Simulation summary

compound & space group & method & calculated min. direct gap [eV] \\
\hline
CrAuTeSe & R3m & HSE & 1.53 \\
InKCl$_3$ & R-3 & HSE & 3.61 \\
Li$_2$ThC$_3$N$_6$ & P6$_3$22 & GGA-PBEsol & 3.69 \\
Na$_3$AlF$_6$ (trisodium hexafluoroaluminate) & Fm-3m & HSE & 8.40 \\
AuCuNa$_4$Sb$_2$ & Pnnm & HSE & 0.91 \\
Ag2InRhF8 & Cm & HSE & 2.09 \\
AlBe$_3$N$_3$ & R3m & r²SCAN & 5.73 \\
Cs$_2$Sr$_2$C$_3$O$_9$ & I2$_1$3 & GGA-PBEsol & 4.60 \\
NaLi5Sb2 & R3m & HSE & 1.71 \\
KHF$_2$ (potassium hydrogen fluoride) & Pnnm & HSE & 8.98 \\
SbBO3 & P21/c & r²SCAN & 4.32 \\
ordered K$_{0.5}$Na$_{0.5}$H & Fd-3m & HSE & 4.76 \\